First-principles data

compound, symmetry, functional, remark, enthalpy of mixing ΔH_mix from the R3̄c end members YAlO₃ and InAlO₃ [meV per atom]
YInAl2O6, R32, SevenNet-l3i5 (machine-learned potential), doubtful: the cell and its end members may not have kept one structure, 9.270